First-principles data

Task: estimate the r2SCAN+rVV10 result for a Cl atom (in Cl3Ti; bonded to Ti; accepting an H bond from O) of the adsorbed product of the step O-H* + TiCl4 → O-TiCl3* + HCl on hydroxylated (010) surface of β-Ga2O3 with OH densities of 5.8 nm⁻² (terminal) and 5.8 nm⁻² (bridging) (at a coverage of 0.73/nm²) (remark: the product may have lower forms).
Answer: bond distance R(Cl–Ti) 2.34 Å, H-bond distance as acceptor, measured to the H on the donor O 2.37 Å and Δz above the uppermost heavy atom of the adsorbate-free surface 0.3 Å